Computed values

With SevenNet-0 (machine-learned potential), we obtain for Rh5Co (Cmmm) a bulk modulus of 253 GPa.
Calculations on tetragonal CrIr$_6$V (#123) with SevenNet-l3i5 (machine-learned potential) yield a bulk modulus of 326 GPa.
Calculations on tetragonal Cl$_5$MnRb$_3$ (#140) with PBEsol yield a bulk modulus of 14 GPa.
With PBEsol, we obtain for NaScAg2Cl6 (R3, No. 146) (P = 6 GPa) a bulk modulus of 62 GPa.
Calculations on orthorhombic CoIrNiTa (#47) with PET-OMat-S (machine-learned potential) yield a bulk modulus of 245 GPa.
Calculations on Mg3WO6 (R3) with PBEsol yield a bulk modulus of 154 GPa.
With PBEsol, we obtain for Sc2BiSe (Pmmn) a bulk modulus of 75 GPa.
With SevenNet-0 (machine-learned potential), we obtain for trigonal CoH$_6$NaRb$_2$ (#164) a bulk modulus of 11 GPa.
With PET-MAD-S 1.6 (machine-learned potential), we obtain for ScInPo2 (P-3m1) a bulk modulus of 32 GPa.
Calculations on Pt6InAl (P4/mmm) with MACE-MPA-0 (machine-learned potential) yield a bulk modulus of 204 GPa.
Calculations on tetragonal MgScZr (#107) with r2SCAN yield a bulk modulus of 61 GPa.
Calculations on tetragonal FeTa$_7$ (#139) with PBEsol yield a bulk modulus of 215 GPa.
Calculations on monoclinic Ag$_5$Zn$_3$ (#10) with MACE-MPA-0 (machine-learned potential) yield a bulk modulus of 78 GPa.
Calculations on rhombohedral Ga$_4$In$_3$N$_7$ (#160) with r2SCAN yield a bulk modulus of 164 GPa.
With PBEsol, we obtain for orthorhombic CoGa$_2$Zr (#63) a bulk modulus of 152 GPa.
Calculations on MgVS2 (C2/m) with r2SCAN yield a bulk modulus of 88 GPa.